With r2SCAN, we obtain for Ga₁₆Rh₇Ti₆ in Fm3̄m an energy of formation of -0.60 eV/atom.